First-principles data

Within SG4, InCuTe2 [R3m] is found to have a D(E) averaged from about 0.4 eV below to about 0.4 eV above EF of 0.155 states/eV per atom.
A neutral Cu-on-Zr antisite in ZrCu4Zn [F-43m] (24-atom cell) was studied in optPBE-vdW, where its D(E) averaged from about 0.4 eV below to about 0.4 eV above EF equals 0.476 states/eV per atom.
Sc incorporated on the Zr sublattice (Sc_Zr) in Al3Zr [C2/m] (sublattice concentration 1/8) was studied in rev-vdW-DF2, where its D(E) averaged from about 0.4 eV below to about 0.4 eV above EF equals 0.262 states/eV per atom.
Within DFT-LDA, W2Nb2SeTe7 [P3m1] is found to have a D(E) averaged from about 0.4 eV below to about 0.4 eV above EF of 0.505 states/eV per atom.
Cd incorporated on the Au sublattice (Cd_Au) in AuRu2Y3 [P4/mmm] (sublattice concentration 1/4) was studied in SOGGA, where its D(E) averaged from about 0.4 eV below to about 0.4 eV above EF equals 0.554 states/eV per atom.
Sn2MnZr3Hf3 [P-62m] was studied in r2SCAN+rVV10, where its D(E) averaged from about 0.4 eV below to about 0.4 eV above EF equals 0.919 states/eV per atom.
Mo substituting for Zr in ZrNbRu2 [P4/mmm] (1 in 8) was studied in DFT (PBEsol), where its D(E) averaged from about 0.4 eV below to about 0.4 eV above EF equals 0.665 states/eV per atom.
Within HISS, MoTaS3Se [P3m1] is found to have a D(E) averaged from about 0.4 eV below to about 0.4 eV above EF of 0.284 states/eV per atom.
P incorporated on the Sb sublattice (P_Sb) (site 3 of 3) in Ga4InAs2Sb3 [R3m] (sublattice concentration 1/9) was studied in r2SCAN+SOC, where its D(E) averaged from about 0.4 eV below to about 0.4 eV above EF equals 0.020 states/eV per atom.
Within DFT (PBEsol), Mo incorporated on the Hf sublattice (Mo_Hf) (13-fold site) in Ga2CoHf6 [P-62m] (with 8.33% molybdenum) is found to have a D(E) averaged from about 0.4 eV below to about 0.4 eV above EF of 0.877 states/eV per atom.
Within DFT (PBEsol), neutral Cr on the Fe site (Cr_Fe) in Co2FeCr [I-4m2] (calculated in a cell of 32 atoms) (remark: doubtful) is found to have a D(E) averaged from about 0.4 eV below to about 0.4 eV above EF of 1.272 states/eV per atom, a spin polarisation in the vicinity of the Fermi level of -14.47 %, a total spin moment per cell of 14.53 μ_B and a largest atomic spin magnetic moment of 1.893 μ_B.
SnGe11 [Pm] was studied in optPBE-vdW, where its D(E) averaged from about 0.4 eV below to about 0.4 eV above EF equals 0.064 states/eV per atom.